[r²SCAN] Mg7Pt9 (P4/mmm): calculated VBM–CBM gap = 0.00 eV
[r²SCAN+rVV10] Y8Bi7Te9 (Cmm2): calculated VBM–CBM gap = 0.00 eV
[HSE] MgSiSe3 (Cmc21): calculated VBM–CBM gap = 2.06 eV
[HSE] cubic pyrochlore Tb2Ge2O7 (remark: 4f levels left out): calculated VBM–CBM gap = 5.15 eV
[r²SCAN] MgCdIn2As2Te2 (Pmn21): calculated VBM–CBM gap = 0.78 eV
[HSE] WHg7As7P6 (R3): calculated VBM–CBM gap = 0.38 eV
[optB86b-vdW] Sr3As2S6 (P21/c): calculated VBM–CBM gap = 1.91 eV
[HSE] CsErS2 (R-3m) (remark: 4f levels left out): calculated VBM–CBM gap = 3.04 eV